Q: What does r2SCAN-L give for CaCu5-type SrPt5?
A: The formation energy from the elements is -0.57 eV atom⁻¹.